Simulation summary

crystal & case & theory & remark & ²⁹Si A-tensor principal component of least magnitude [MHz] & ²⁹Si principal hyperfine coupling constant (intermediate in magnitude) [MHz] & ²⁹Si A-tensor eigenvalue of greatest magnitude [MHz] \\
\hline
silicon-I & Cu–Sn defect pair (Cu_i–Sn_Si), charge 0, spin 1/2, about C2v symmetry, nucleus: Si with 4 Si at 2.35 to 2.36 Å, 4.8 Å from the atom with the most spin, mean of 2 alike & HSE & probably depends on the cell's size; the isotropic part lacks core polarization & -74.3 & -74.3 & -81.4 \\